First-principles data

Heusler TiFe₂Sn, shear strain of +5.4% between the [001] and [110] directions; DFT (LDA) (remark: without LO-TO splitting); highest optical phonon frequency at Γ 287 cm^-1
MgIn₂Te₄ (P4̄2m); DFT (PBEsol) (remark: without LO-TO splitting); highest optical phonon frequency at Γ 263 cm^-1
Ag2Se3Mo3O16 (C2); DD-RSH-CAM+SOC; calculated minimum vertical band gap 5.019 eV
scheelite-type YVO₄, -1% [001] uniaxial strain; PBE0; calculated minimum vertical band gap 5.141 eV; vs measured: unstrained YVO4 (I41/amd): band gap = 3.7 eV (host lattice of activated phosphor)
BeCdSe₂ (C2); TM; V/N 22.1 Å³/atom
Ca₄AsP₁₁ (P1), -1% (100) biaxial strain; DFT (r2SCAN); calculated minimum vertical band gap 1.560 eV
Ti2GeSi2 (Immm); hybrid DFT (HSE06); V/N 15.2 Å³/atom
layered hexagonal MgMoN₂, +2% strain along [0001], no Poisson relaxation; PET-OMAD-S (machine-learned potential); energy relative to the unstrained structure 5.804 meV atom⁻¹; axial stress under uniaxial loading (tensile positive) 9.631 GPa
Sc₂S (P3̄m1), using the Sc₂Se cell parameters; DFT (r2SCAN); calculated band-gap energy 0.00 eV
Pb₆CdSe₇ (I4/mmm), -0.5% (110) biaxial strain; hybrid DFT (HSE06); unit cell dimension a 4.334 Å; c lattice constant 42.37 Å; D_calc 7.965 g/cm3; average nearest-neighbor distance 2.917 Å; shortest Cd nearest-neighbour distance 2.753 Å; longest Cd bond length in the first coordination shell 3.074 Å
W₃Zn₂CdAl₆ (Fmmm); DFT (r2SCAN); unit cell dimension a 5.415 Å; b lattice parameter 8.278 Å; c lattice constant 16.22 Å; D_calc 8.738 g/cm3; average nearest-neighbor distance 2.669 Å
CdHg₂ZnS₄ (I4̄2m); hybrid DFT (HSE06); formation energy from the elements -0.56 eV/atom
RbKNaRhH₆ (P3m1); hybrid DFT (HSE06); bulk modulus 14 GPa
YScAl₂N₄ (P2/m), +3.6% (001) biaxial strain; PET-MAD-S 1.6 (machine-learned potential); V/N 11.2 Å³/atom
Ti₃Zn₂Ga (P4/mmm), +1.5% (001) biaxial strain; DFT (r2SCAN) (remark: without LO-TO splitting); highest optical phonon frequency at Γ 256 cm^-1
ScLiSe₂ (R3m); DFT (PBEsol); lowest ω_opt(Γ) (< 0 if imaginary) 99.68 cm^-1; mean electronic dielectric constant ε∞ 7.261; long-wavelength refractive index n∞ averaged over polarisation directions 2.695; birefringence (ne − no) -0.616
HfV2Ga4 (I4/mmm); DFT (r2SCAN); room-temperature resistivity 40.2 uOhm cm
TiCu2Al (Fm-3m), -1.6% biaxial strain in the (001) plane; DFT (r2SCAN); D_calc 6.329 g/cm3; average nearest-neighbor distance 2.583 Å; shortest Ti nearest-neighbour distance 2.583 Å; longest Ti bond length in the first coordination shell 2.583 Å; lattice strain Δd/d0 of the (001) planes 2.330 %
Nb₂Mo (P4/mmm); BEEF-vdW; V/N 17.3 Å³/atom
MgAu₂Al (P4/mmm); DFT (r2SCAN); DOS within ~0.2 eV of EF 0.247 states/eV per atom; average Fermi velocity 11.77 10⁵ m/s; isotropically averaged Drude plasma energy 8.061 eV; in-plane Drude plasma frequency 8.556 eV; c-axis unscreened plasma energy 6.966 eV; bulk resistivity × MFP, directional mean 10.15 10⁻¹⁶ Ω m²
Sr₃InO (Pm3̄m), -2% (001) biaxial strain; DFT (r2SCAN) (remark: without LO-TO splitting); highest optical phonon frequency at Γ 257 cm^-1
CaAu₂Ga₃ (P6/mmm); DFT (PBEsol); formation energy from the elements -0.45 eV/atom
InGaAs₂ (R3̄m); hybrid DFT (HSE06); formation energy from the elements -0.22 eV/atom
Cs₄TlF₅ (I4); hybrid DFT (HSE06); calculated band-gap energy 5.89 eV